Computed values

[DFT-PBEsol] CuLaPO (R-3m, rhombohedral): ΔHf = -1.8 eV atom⁻¹
[DFT-r2SCAN] NiCu2Ru5 (R-3m, rhombohedral): ρ = 11.10 g/cc, average nearest-neighbor distance ⟨dNN⟩ = 2.517 Å, cell parameter a = 4.187 Å, length of lattice vector c = 20.43 Å, Cu-site bond length averaged over the 3 nearest neighbours = 2.530 Å